Calculated properties

NiAs-type palladium monotelluride, Te-site Ge, 1-in-16 replacement by HISS -> DOS near E$_F$ (about ±0.4 eV) 0.391 states/eV per atom
SrNb5O8 in P4/m, Zr substituting for Nb (4-fold site), 1 in 10 by r2SCAN (remark: doubtful: the average over energy may be far from the value at the Fermi level itself, and can even change the other way) -> DOS near E$_F$ (about ±0.4 eV) 0.198 states/eV per atom
orthorhombic CaMoO$_3$ by HSE06 (remark: doubtful: the cells may differ in a second way, such as a distortion that only some of them made, so their differences needn't come from the stated change) -> DOS near E$_F$ (about ±0.4 eV) 0.383 states/eV per atom
Y3Rh2 in R-3, neutral N interstitial, 30-atom cell by OFR2 -> DOS near E$_F$ (about ±0.4 eV) 0.612 states/eV per atom
Y5Ge3 in Fmmm, neutral C interstitial, 32-atom cell by HSE06 -> DOS near E$_F$ (about ±0.4 eV) 0.527 states/eV per atom
La$_2$Cu$_4$GeP$_3$ in P-4m2, #115 by HSE06 -> DOS near E$_F$ (about ±0.4 eV) 0.119 states/eV per atom
ZrIr$_2$Cu in P4/mmm, #123, Ir-site Au, x_Au = 25% by r²SCAN+SOC -> DOS near E$_F$ (about ±0.4 eV) 0.280 states/eV per atom
LaCoGe in P4/nmm by OFR2 -> DOS near E$_F$ (about ±0.4 eV) 0.724 states/eV per atom, spin polarization P close to the Fermi level 17.58 %, largest single-site spin moment (m$_{max}$) 0.518 Bohr magnetons
MgLa$_2$Sn$_8$ in P4/mmm, #123, neutral H at an interstitial site, supercell size: 33 atoms by BEEF-vdW -> DOS near E$_F$ (about ±0.4 eV) 0.542 states/eV per atom
Sc3ZrO6 in P21/m, neutral Sc vacancy (site 1 of 3), 40-atom cell by r2SCAN -> DOS near E$_F$ (about ±0.4 eV) 0.057 states/eV per atom
GeSi3C in R-3m, neutral C-on-Ge antisite, 40-atom cell by LDA -> DOS near E$_F$ (about ±0.4 eV) 0.123 states/eV per atom
ScMnAsO in P4/nmm, #129, neutral Mn vacancy, supercell size: 32 atoms by r2SCAN -> DOS near E$_F$ (about ±0.4 eV) 0.375 states/eV per atom, spin polarization P close to the Fermi level 18.39 %, largest single-site spin moment (m$_{max}$) 3.799 Bohr magnetons
α-molybdenum diboride, B-site N, 1-in-16 replacement by r²SCAN+SOC -> DOS near E$_F$ (about ±0.4 eV) 0.352 states/eV per atom
Ti$_4$CoSn in P4/mcc, #124 by HSE06 -> DOS near E$_F$ (about ±0.4 eV) 0.833 states/eV per atom
YZr$_3$Al$_8$ in P3m1, #156 by WC -> DOS near E$_F$ (about ±0.4 eV) 0.427 states/eV per atom
GeSi$_6$C in Pmm2, #25, neutral Si vacancy (site 4 of 6), supercell size: 32 atoms by EV93 -> DOS near E$_F$ (about ±0.4 eV) 0.115 states/eV per atom
Ir$_3$Cu in P4/mmm, #123 by LDA -> DOS near E$_F$ (about ±0.4 eV) 0.814 states/eV per atom
TiWCo4 in P-6m2, Hf substituting for Ti, 1 in 6 by PBEsol -> DOS near E$_F$ (about ±0.4 eV) 1.434 states/eV per atom, spin polarization P close to the Fermi level -4.29 %, total spin moment m$_s$ of the cell 8.899 Bohr magnetons, largest single-site spin moment (m$_{max}$) 0.621 Bohr magnetons
Ti$_3$Fe$_2$Al in P4/mmm, #123, neutral Fe-on-Ti antisite (13-fold site), supercell size: 24 atoms by LAK -> DOS near E$_F$ (about ±0.4 eV) 0.633 states/eV per atom, spin polarization P close to the Fermi level -0.29 %, total spin moment m$_s$ of the cell 7.625 Bohr magnetons, largest single-site spin moment (m$_{max}$) 2.952 Bohr magnetons
InNiSb in F-43m, #216, neutral In vacancy, supercell size: 24 atoms by r2SCAN (remark: doubtful) -> DOS near E$_F$ (about ±0.4 eV) 0.395 states/eV per atom
YZnGe in P6$_3$/mmc, #194 by HSE03 -> DOS near E$_F$ (about ±0.4 eV) 0.191 states/eV per atom
Sr$_2$Au$_4$Ga$_3$Al in C222, #21, Au-site In (site 3 of 3), 1-in-12 replacement by r2SCAN -> DOS near E$_F$ (about ±0.4 eV) 0.396 states/eV per atom
Sr$_6$AgIn in C2/m, #12 by r²SCAN+SOC -> DOS near E$_F$ (about ±0.4 eV) 0.920 states/eV per atom
Ba$_2$Ru$_3$O$_{10}$ in P-1, #2, neutral H at an interstitial site, supercell size: 30 atoms by r²SCAN+D3(BJ) -> DOS near E$_F$ (about ±0.4 eV) 0.515 states/eV per atom
NiCuAl in I4mm, #107 by PBEsol -> DOS near E$_F$ (about ±0.4 eV) 0.463 states/eV per atom
Pd$_8$InGa$_2$ in Immm, #71 by optPBE-vdW -> DOS near E$_F$ (about ±0.4 eV) 0.412 states/eV per atom
Hf$_3$Pd$_2$CuZn$_3$ in P-62m, #189 by LDA+SOC -> DOS near E$_F$ (about ±0.4 eV) 0.615 states/eV per atom
Co$_4$Pt$_5$Ni in P4/mmm, #123 by SOGGA11 -> DOS near E$_F$ (about ±0.4 eV) 1.323 states/eV per atom, spin polarization P close to the Fermi level -52.99 %, largest single-site spin moment (m$_{max}$) 1.922 Bohr magnetons
Pt$_7$Cu in Fm-3m, #225, Cu-site Pb, 1-in-4 replacement by OFR2 -> DOS near E$_F$ (about ±0.4 eV) 1.132 states/eV per atom
Zr$_2$Ti$_2$CrN$_5$ in R3m, #160, neutral Ti-on-Zr antisite (site 2 of 2), supercell size: 40 atoms by BEEF-vdW -> DOS near E$_F$ (about ±0.4 eV) 0.389 states/eV per atom, spin polarization P close to the Fermi level -4.79 %, total spin moment m$_s$ of the cell 9.115 Bohr magnetons, largest single-site spin moment (m$_{max}$) 2.441 Bohr magnetons
AuCu$_4$ in C2/m, #12 by r²SCAN+D3(BJ) -> DOS near E$_F$ (about ±0.4 eV) 0.271 states/eV per atom
NbTi$_2$Si$_2$C$_5$ in P3m1, #156, Si-site Ge (site 1 of 2), 1-in-8 replacement by WC -> DOS near E$_F$ (about ±0.4 eV) 0.314 states/eV per atom